{"compound": "tetragonal Ca3 Ge1 S1 Se3", "space_group": "I-4, tetragonal", "method": "r2SCAN+rVV10", "bulk elastic modulus [GPa]": 49}